1. Al interstitial in a-InGaZnO4, +3 charge state, Fermi level at the middle of the gap, averaged over supercells using the most stable site in each: PBEsol on r2SCAN geometries (remark: not checked against measurements; a learned potential made the glass) solution energy (against bulk Al) -6.59 eV, solution energy (against a free Al atom) -10.40 eV
2. Rh [Fm-3m], vacancy-trapped phosphorus, P adjacent to 12 Rh, relative to the vacancy-free host and P2 gas: RPBE on rescaled r2SCAN geometries (remark: not checked against measurements; it has a very soft mode at the vacancy, so its vibrations are rough) solution energy (with zero-point energy from r2SCAN) -0.88 eV
3. TaB2 [P6/mmm], Co on Ta's site: PBEsol on r2SCAN geometries (remark: not checked against measurements) solution energy (against bulk Co and bulk Ta) 1.18 eV
4. Mo interstitial in a-Zr2Al2O7, +2 charge state, Fermi level at the middle of the gap, averaged over supercells using the most stable site in each: DD-PBE0 on r2SCAN geometries (remark: not checked against measurements; a learned potential made the glass) solution energy (against a free Mo atom) -4.29 eV
5. amorphous SiO2, one CO2 molecule, at one cell's lowest site, centred 2.8 Å from the nearest atom of the undisturbed glass, closest contact C to O 2.84 Å: rev-vdW-DF2 on r2SCAN+rVV10 geometries (remark: not checked against measurements; a learned potential made the glass) solution energy (from the free gas, negative if bound) -0.37 eV
6. WC [P-6m2], substitutional copper on the carbon site, rich conditions defined by equilibrium with the elemental solids or by vacancy formation energies falling to zero, other intermetallic or compound phases disregarded: RPBE on r2SCAN geometries (remark: not checked against measurements) solution energy (W-rich, Cu from bulk Cu) 5.93 eV, solution energy (C-rich, Cu from bulk Cu) 6.33 eV
7. amorphous BN with sp² bonding, one Kr atom, deepest energy well in a single cell, centered 3.13 Å from the closest atom of the undisturbed matrix, with a closest contact of 3.16 Å between Kr and B: rev-vdW-DF2 on r2SCAN+rVV10 geometries (remark: not checked against measurements; the glass is a bond-switching model) solution energy (from the free gas, negative if bound) -0.24 eV
8. ordinary-density a-SiO2 from a bond-switching model, with one extra Mg atom, +2 charge state, Fermi level at the middle of the gap, averaged over supercells using the most stable site in each: HSE06 on r2SCAN geometries (remark: not checked against measurements; the glass is a bond-switching model) solution energy (against a free Mg atom) -2.02 eV
9. NiAl [Pm-3m], substitutional titanium on the nickel site: optB86b-vdW on r2SCAN geometries (remark: not checked against measurements) solution energy (against bulk Ti and bulk Ni) 1.88 eV
10. Ni2Si [Pnma], interstitial F, most stable site, F next to 1 Si and 3 Ni, F taken from F2 gas: RPBE on rescaled r2SCAN geometries (remark: not checked against measurements) solution energy (without zero-point energy) 1.27 eV, solution energy (with zero-point energy from r2SCAN) 1.30 eV
11. extra copper atom in porous organosilicate glass (SiCOH) with a 2:3 methyl-to-Si ratio, -1 charge state, Fermi level at the middle of the gap, averaged over supercells using the most stable site in each: HSE06 on r2SCAN geometries (remark: not checked against measurements; the glass is a bond-switching model) solution energy (against a free Cu atom) 1.27 eV
12. Bi interstitial in a-SiO2, charge state q = 0, lowest-energy site per supercell, averaged over supercells: r²SCAN (remark: not checked against measurements; a learned potential made the glass) solution energy (against bulk Bi) 2.33 eV, solution energy (against a free Bi atom) 0.05 eV
13. Mo2C [Pbcn], substitutional ruthenium on the molybdenum site: r²SCAN (remark: not checked against measurements) solution energy (against bulk Ru and bulk Mo) 0.83 eV
14. Nb2N [P-31m], interstitial aluminum: PBEsol on r2SCAN geometries (remark: not checked against measurements; it pushes an atom of N off its site) solution energy (against bulk Al) 5.17 eV
15. NiSi [Pnma], substitutional zinc on the silicon site, rich conditions defined by equilibrium with the elemental solids or by vacancy formation energies falling to zero, other intermetallic or compound phases disregarded: r²SCAN (remark: not checked against measurements) solution energy (Ni-rich, Zn from bulk Zn) -0.49 eV, solution energy (Si-rich, Zn from bulk Zn) 0.46 eV
16. TiAl3 [I4/mmm], Co on Ti's site: RPBE on r2SCAN geometries (remark: not checked against measurements) solution energy (against bulk Co and bulk Ti) 1.25 eV